Simulation summary

Crystal & Symmetry & Theory & Result \\
\hline
La$_2$PH$_2$I & P-3m1, #164 & r²SCAN shifted to the HSE06 gap & ordinary-ray index of refraction at a wavelength of 589 nm 3.19; refractive index n in the crystallographic c direction at λ = 589 nm 3.24 \\
La4N2Te2S & C2/m & r²SCAN+rVV10 shifted to the HSE06 gap & refractive index along the b axis at 589 nm 2.59; refractive index n for 589 nm light polarised at 9° to the c axis 2.96; refractive index at 589 nm nearly parallel to a* 3.16 \\